formula	space group	system	method	result
TiTaO4	P-421m	temperature: 300	r2SCAN+U	share of the heat-carrying phonons' scattering that is by four-phonon collisions at 300 K by the Boltzmann equation in r2SCAN+U 7.5 %; free path beyond which half of the heat is carried at 300 K by the Boltzmann equation in r2SCAN+U 38.6 nm
orthorhombic perovskite dysprosium cobaltite	-	-	r2SCAN+U	share of the heat-carrying phonons' scattering that is by four-phonon collisions at 300 K by the Boltzmann equation in r2SCAN+U 5.0 %
AlCrO3	R3c	temperature: 300	r2SCAN+U	share of the heat-carrying phonons' scattering that is by four-phonon collisions at 300 K by the Boltzmann equation in r2SCAN+U 2.2 %; free path beyond which half of the heat is carried at 300 K by the Boltzmann equation in r2SCAN+U 80.8 nm
Cu1 Hg3 O4	P-4, no. 81	temperature: 300	r2SCAN+U	share of the heat-carrying phonons' scattering that is by four-phonon collisions at 300 K by the Boltzmann equation in r2SCAN+U 13.0 %; free path beyond which half of the heat is carried at 300 K by the Boltzmann equation in r2SCAN+U 12.4 nm
B6 Fe4 O13	I-42m, no. 121	temperature: 300	r2SCAN+U	share of the heat-carrying phonons' scattering that is by four-phonon collisions at 300 K by the Boltzmann equation in r2SCAN+U 7.9 %; free path beyond which half of the heat is carried at 300 K by the Boltzmann equation in r2SCAN+U 8.4 nm
Al1 Cr4 Li1 O8	F-43m, no. 216	temperature: 300	r2SCAN+U	share of the heat-carrying phonons' scattering that is by four-phonon collisions at 300 K by the Boltzmann equation in r2SCAN+U 2.7 %; free path beyond which half of the heat is carried at 300 K by the Boltzmann equation in r2SCAN+U 277.2 nm
Cu2 O6 Pb1 W1	Pbca, no. 61	temperature: 300	r2SCAN+U	share of the heat-carrying phonons' scattering that is by four-phonon collisions at 300 K by the Boltzmann equation in r2SCAN+U 18.0 %; free path beyond which half of the heat is carried at 300 K by the Boltzmann equation in r2SCAN+U 3.7 nm
Al1 Ga1 Ni1 O4	Imma, no. 74	temperature: 300	r2SCAN+U+rVV10	share of the heat-carrying phonons' scattering that is by four-phonon collisions at 300 K by the Boltzmann equation in r2SCAN+U 2.2 %; free path beyond which half of the heat is carried at 300 K by the Boltzmann equation in r2SCAN+U 178.8 nm
NiGe(BO3)2	R-3	temperature: 300	r2SCAN+U	share of the heat-carrying phonons' scattering that is by four-phonon collisions at 300 K by the Boltzmann equation in r2SCAN+U 3.0 %; free path beyond which half of the heat is carried at 300 K by the Boltzmann equation in r2SCAN+U 55.7 nm
Mg4VO5	R-3m	temperature: 300	r2SCAN+U	share of the heat-carrying phonons' scattering that is by four-phonon collisions at 300 K by the Boltzmann equation in r2SCAN+U 10.1 %; free path beyond which half of the heat is carried at 300 K by the Boltzmann equation in r2SCAN+U 22.8 nm; rise in the lattice thermal conductivity in r2SCAN+U at 300 K with one isotope of each element 9.7 %
Ba7 Mn4 O15	P21/c, no. 14	temperature: 300	r2SCAN+U	share of the heat-carrying phonons' scattering that is by four-phonon collisions at 300 K by the Boltzmann equation in r2SCAN+U 6.2 %; free path beyond which half of the heat is carried at 300 K by the Boltzmann equation in r2SCAN+U 44.3 nm
O5 Ti1 Tl1 V1	P212121, no. 19	-	r2SCAN+U	share of the heat-carrying phonons' scattering that is by four-phonon collisions at 300 K by the Boltzmann equation in r2SCAN+U 14.1 %